Computed values

According to r2SCAN, TaMo₂Si₃C₆ [P3m1] has a heat of formation of 0.00 eV atom⁻¹.
At the r2SCAN+rVV10 level, CrSbBi [C2/m] shows a heat of formation of 0.27 eV atom⁻¹.